According to TASK, a Ge vacancy near the interface of Al2O3 on Ge(001) (0.6 Å into the Ge from interface 1, the upper (001) face of Ge against Al2O3, at a site bonded to 2 Ge + 2 O) (remark: one site in one model; a metastable level in HSE06; the defect moves or rebonds away from this site; includes a wider rearrangement of the stack; its rebonding leaves an atom further out short of a bond; not converged with the cell's size; the same calculation in HSE06 missed its lab check) has a transition level above valence band of Ge (-2/-3) of 0.68 eV.

At the HSE06 level, interstitial H near the Ge(001)/HfO₂ interface (2.3 Å deep on the Ge side of interface 2, lower Ge(001)/HfO₂, 2 Ge bonds at q = +1, 1 Ge bonds at q = -1) (remark: one site in one model; one charge is only metastable; its depth differs with its charge; this method missed its lab check) shows a transition level above valence band of Ge (+1/-1) of -0.26 eV, a transition level below conduction band of Ge (+1/-1) of 0.92 eV, a transition level above valence band of amorphous HfO2 (+1/-1) of 1.56 eV, a transition level below conduction band of amorphous HfO2 (+1/-1) of 3.99 eV, a transition level above valence band of Ge (0/-1) of -0.93 eV and a transition level below conduction band of Ge (0/-1) of 1.60 eV.

According to r2SCAN, an ordinary Ge–Ge bond carrying an added H atom near the GeO₂/Ge(001) interface, with the GeO₂ nitrided (Ge side of interface 2, d = 1.1 Å) (remark: one site in one model; a metastable level in HSE06; the passivant doesn't stay bonded at the defect; the defect moves or rebonds away from this site; its depth differs with its charge; the same calculation in HSE06 missed its lab check) has a transition level above valence band of Ge (0/-1) of 0.13 eV.